- K2CdO2 (space group Pbcn, orthorhombic): DFT-HSE06 computed band gap 2.73 eV
- PdCuBe2 (space group Fm-3m, cubic): DFT-r2SCAN density 7.47 g/cm³, energy above competing phases 21 meV/atom, cohesive energy 4.22 eV/atom, states at Fermi level 0.29 per eV per atom
- Si6IBr (space group P2/m, monoclinic): G0W0 with spin-orbit coupling computed band gap 1.57 eV
- Sr2In (space group Pnma, orthorhombic): DFT-r2SCAN width of the hyperbolic range of photon energy 0.00 eV, chroma C* 9, lightness L* 80, redness a* -6, yellowness b* 7, least plasma energy over polarisations 1.27 eV
- sodium pentafluoroorthotellurate (NaTeOF5) (space group P1, triclinic): DFT-r2SCAN density 3.63 g/cm³, energy above competing phases 17 meV/atom, cohesive energy 3.51 eV/atom
- Rb6CdBr8F32 (space group P422, tetragonal): DFT-HSE06 computed band gap 4.55 eV
- K2NiP2 (space group Cmcm, orthorhombic): r2SCAN+rVV10 (remark: without LO-TO splitting) highest zone-center phonon frequency 503 cm⁻¹
- MoSi2-type Au2Al (space group I4/mmm, tetragonal): DFT-r2SCAN share of sunlight that a flat surface absorbs 32 %, plasmonic quality −ε1/ε2 at 633 nm 0.36, reflectance at 633 nm 66 %, transmittance of daylight through a film 10 nm thick 23 %